- rearranged configuration of clean monoclinic ZrO2(001) after HCl adsorption at 2.8 molecules/nm², 1.07 nm² surface cell: HSE06//r²SCAN+rVV10 (remark: a rebuilt layer, which a real surface needn't reach) shift of the vacuum level from the unmodified surface, relative to the potential deep in the slab 0.02 eV
- pristine (001) facet of m-HfO2, surface Hf atom (bonded to 5 O, and to P of the adsorbate; 0.9 Å below the adsorbate-free surface's top heavy atom) beside intact adsorbed PH3, coverage = 0.95/nm2: r²SCAN on r²SCAN+rVV10 geometries (remark: the surface is metastable, as it has a lower form) ground-state Bader charge of Hf 2.55 e, final-state partial charge on Hf from Bader analysis, including the charge of the core hole 2.65 e
- alpha-Al2O3 (space group R-3c), Y on Al's site next to Zn on Al's site, charge +2, spin 3/2, about C1 symmetry, nucleus: Zn with 4 O at 1.88 to 2.05 Å, part of the defect, 2.49 Å from the atom with the most spin: PBEsol on HSE06 geometries (remark: the ground state is unsure) ⁶⁷Zn quadrupolar coupling constant CQ 30.4 MHz, net unpaired spin inside the atomic Voronoi polyhedron 0.065 electrons
- 4H-SiC, S substituting for C complexed with N substituting for C, most favourable atomic arrangement for each defect charge: HSE (remark: not checked against measurements) algebraically smallest eigenvalue of Pij, the elastic dipole tensor, in the 0 charge state (positive if the crystal expands) 8.7 eV, intermediate principal elastic dipole component, charge 0 (sign convention: positive = expansive) 12.5 eV, largest eigenvalue of the defect force-dipole tensor at charge 0 (positive when the defect expands the lattice) 21.1 eV
- a-InGaZnO (In:Ga:Zn = 2:3:1), O atom (bonded to 1 In and 2 Ga; 3.08 Å from the defect) at an O vacancy holding one H (charge -1; as H on metal; the missing O was bonded to 1 In, 2 Ga and 1 Zn; nearest metals Ga at 1.6 Å, Ga at 1.8 Å, Zn at 2.5 Å, In at 2.8 Å and Ga at 3.3 Å): LAK on r²SCAN geometries (remark: such values missed their lab check; a learned potential made the glass; metals trap two of the electrons, and in HSE06 such forms are almost never as stable as charge +1) ¹⁷O quadrupole coupling C_Q (eQV_zz/h) 5.09 MHz
- H-terminated Si(100)-(2×1) (one H per dimer atom), surface Si atom (bonded to 3 Si, and to Zr of the adsorbate; 0.2 Å above the adsorbate-free surface's top heavy atom) beside the adsorbed product of the step Si-H* + ZrCp(NMe2)3 → Si-Zr(C5H5)(NMe2)2* + HNMe2, coverage = 0.85/nm2: HSE06 ΔSCF on r²SCAN+rVV10 geometries (remark: its lab check passed, but had no case like this; the product may have lower forms) Si 2p3/2 binding energy (referenced to the vacuum level of the adsorbate-free surface, calibrated to one measured line) 103.59 eV, Si 2p3/2 core-level shift with respect to the substrate line -0.32 eV
- reaction Ir(EtCp)(cod)* → Ir(cod)* + (EtCp)* on Ir(211) precovered with 7.7 CO per nm², 1.82 nm² cell, cod: 1,5-cyclooctadiene: harmonic transition-state theory on optB88-vdW//rev-vdW-DF2 (remark: the same calculation in rev-vdW-DF2 missed its lab check on clean surfaces' barriers; DFT didn't follow the whole path; may be too fast, as any rise to the separated fragments isn't counted) log10 of the forward rate constant in s⁻¹ at 200 °C 2.9, log10 of the forward rate constant in s⁻¹ at 300 °C 4.7, log10 of the forward rate constant in s⁻¹ at 400 °C 5.9
- α-cristobalite SiO2(101) with a single-silanol density of 4.9 nm⁻², band of the Si-O stretch of OH bonded to Hf and Si (one mode per cell) at the reacting site before the step O-HfCl3* + MeOH → O-HfCl2(OMe)* + HCl (earlier: HfCl4 binds at O-H and loses Cl as HCl), cell area 1.6 nm²: r²SCAN+rVV10 mean length of the bonds involved in the stretch 1.675 Å, longitudinal interatomic force constant (Cartesian IFC) of the bond 18.7 eV/Å²